First-principles data

We ran DFT-PBE on Pd3Mn3Ho2 (P6_3/mmc, hexagonal) and found that its E_f is -0.27 eV/atom.
We ran MACE-MPA-0 (machine-learned potential) on PbCd2S3 (Cc) (Cc order) and found that its E_f is -0.52 eV/atom.
We ran MACE-MPA-0 (machine-learned potential) on ordered Ta1.5Nb1.5Sn (Pmm2, orthorhombic) and found that its E_f is -0.13 eV/atom.
When NiCo2Cu (Pmm2, orthorhombic) is calculated with DFT-PBE, the E_f is 0.09 eV/atom.